Calculated properties

According to r²SCAN+rVV10 with HSE06 band edges, BiI3/In2Se3-tet bilayer has a ΔE_c (BiI3 relative to In2Se3-tet) of -0.651 eV.